DFT results

PBEsol gives BiInO$_2$ [C2/m, #12] a mean O-site bond distance (CN = 4) of 2.251 angstrom.
r2SCAN gives MgCd3OTe3 [Pm] a mean O-site bond distance (CN = 4) of 2.305 angstrom.
r2SCAN predicts that In$_3$Hg$_2$CdSb$_3$O$_3$ [Cm, #8] has a mean O-site bond distance (CN = 4) of 2.596 angstrom.
r2SCAN gives Cu$_3$AsO$_2$Se$_2$ [C2, #5] a mean O-site bond distance (CN = 4) of 2.091 angstrom.